Computed values

Cd₁₁Zn₄IrTe₁₆ [I4̄2m]; r2SCAN+rVV10; largest atomic moment 1.33 μB; magnetisation 0.00 T; lead of parallel spins over the best other order -16 meV per magnetic atom
HgBeTe₂ [I4̄2d]; HSEsol; calculated band gap 1.9 eV
CdIn₂SiAs₄ [I4̄]; r2SCAN+rVV10; formation energy -0.3 eV per atom
NiCo₈Rh₁₅S₃₂ [R3̄m]; r2SCAN (remark: the magnetic order is undecided); largest atomic moment 2.11 μB; magnetisation 0.01 T
RbInTe [Pnma]; HSE06+D3; magnetic moment 0.0 μB per atom
Pd₅AgP [P4/mmm]; r2SCAN; density 10.42 g/cm³; energy above competing phases 6 meV/atom; cohesive energy 4.15 eV/atom; states at Fermi level 0.38 per eV per atom
Pb₅S₂Br₆ [C2/m]; HSE06; calculated least direct gap 2.56 eV
Cu16InGa15Te16S16 [P1]; HSEsol; formation energy -0.5 eV per atom
CaCuGe3 [P2/m]; r2SCAN; mean energy of a set of vacancies 0.86 eV
Fe₃Al₃Sn₂ [P1̄]; r2SCAN; density 6.48 g/cm³; energy above competing phases 244 meV/atom; cohesive energy 3.85 eV/atom; states at Fermi level 0.34 per eV per atom
Tl2PbBi [P4mm]; r2SCAN; volume 32 Å³ per atom
La6UO12 [R-3], (0001) surface; r2SCAN+rVV10; surface energy 0.8 J/m²
Ag₂HgGeSeS₃ [Cm]; HSE06; volume 24 Å³ per atom
Ni₅InAl₂ [Cmmm], (131)-oriented surface, no spin; r2SCAN; work function 4.4 eV
Ca3Pd2Zn3 [Cmcm], neutral Zn vacancy; r2SCAN; change of the net moment by a vacancy 0.00 μB
PbZn7In16O32 [P-43m]; r2SCAN; Debye mean of the sound speeds 3.22 km/s; highest sound speed in any direction 5.91 km/s; lowest sound speed in any direction 2.58 km/s; acoustic impedance of a polycrystal 39.6 MRayl; least lattice thermal conductivity at 300 K by Cahill's model 1.00 W/(m K)